Calculated properties

HgPdSe2 (C2/m)
functional: optB86b-vdW
heat of formation: -0.2 eV/atom

Li2AuP (Cmcm)
functional: HSEsol
heat of formation: -0.6 eV/atom

FeAl3O6 (Pna2_1, orthorhombic)
functional: r2SCAN+U
ρ: 4.15 g/cc
energy relative to competing phases: 58 meV per atom

Mg4Co2GeO8 (P4/nmm, tetragonal)
functional: r2SCAN+U
ρ: 4.61 g/cc
energy relative to competing phases: 12 meV per atom

ThRu2P2 (Pnma, orthorhombic)
functional: DFT (r2SCAN)
heat of formation: -1.1 eV/atom

ordered Rb0.5K0.5PdF3 (Pmma, orthorhombic)
functional: DFT (r2SCAN)
theoretical band gap: 1.9 eV

YCuTe2 (Pnma)
functional: DFT (r2SCAN)
ρ: 5.95 g/cc
energy relative to competing phases: 33 meV per atom
cohesive energy: 4.19 eV/atom

lithium bismuthate (LiBiO3) (Pnna, orthorhombic)
functional: DFT (r2SCAN)
heat of formation: -1.3 eV/atom

Rb3Cr(O2)4 (I-42m, tetragonal)
functional: DFT (r2SCAN)
ρ: 3.82 g/cc
energy relative to competing phases: 231 meV per atom
cohesive energy: 3.63 eV/atom

GdPd2Al3 (P6/mmm)
functional: DFT (r2SCAN)
maximum local magnetic moment: 7.11 μB
spontaneous magnetization: 0.00 T
magnitude of the spin polarization at the Fermi level: 0.0 %
FM stabilisation energy against the most favourable competing order: -4 meV per magnetic atom

Na3Al(BO3)2 (P-1, triclinic)
functional: hybrid DFT (HSE06)
theoretical band gap: 5.5 eV

Ta5Pd2H5 (I4mm)
functional: DFT (r2SCAN)
cell volume per atom: 11 A^3/atom

W6CoP2 (P-4m2, tetragonal)
functional: DFT (r2SCAN)
cell volume per atom: 15 A^3/atom

LuZrAs (I4/mmm, tetragonal)
functional: DFT (r2SCAN)
cell volume per atom: 21 A^3/atom

NaFeAlH6 (F-43m, cubic)
functional: DFT (PBE)
total magnetic moment per atom: 0.0 μB per atom

BaIn2Cl6 (P-6c2, hexagonal)
functional: hybrid DFT (HSE06)
theoretical smallest direct band-gap energy Eg,dir: 3.02 eV

MgH2 (Pnma)
functional: DFT (r2SCAN)
ρ: 1.79 g/cc
energy relative to competing phases: 95 meV per atom
cohesive energy: 2.30 eV/atom
observed: MgH2 (P42/mnm): density 1.44 g/cm³, cohesive energy 658.3 kJ/mol (enthalpy of atomisation at 298 K)

tungsten hemiboride (W2B) (I4/mcm, tetragonal)
functional: DFT (PBE)
ρ: 16.86 g/cc
cohesive energy: 7.94 eV/atom
electronic density of states at the Fermi level N(EF): 0.60 per eV per atom
observed: density 17.13 g/cm³ (X-ray density)

UZr2O6 (Pmmn, orthorhombic)
functional: r2SCAN+rVV10
average voltage vs. Li down to 0.05 V: 0.44 V
capacity for lithium uptake on discharge to 0.05 V: 262 mAh/g
volume expansion on discharge to 0.05 V vs. Li metal: 46 %

In2Ta3Cl9 (C2/m, monoclinic)
functional: r2SCAN+rVV10
ρ: 5.24 g/cc
energy relative to competing phases: -17 meV per atom
cohesive energy: 4.43 eV/atom

RbAuO2 (Pmn2_1, orthorhombic)
functional: r2SCANh
heat of formation: -0.7 eV/atom

Cs2Pb2O3 (R-3m, rhombohedral)
functional: hybrid DFT (HSE06)
theoretical smallest direct band-gap energy Eg,dir: 1.97 eV

Sc2SbAsO6 (R3)
functional: hybrid DFT (HSE06)
theoretical band gap: 4.4 eV

BaCa5O6 (C2/m, monoclinic)
functional: hybrid DFT (HSE06)
theoretical band gap: 4.8 eV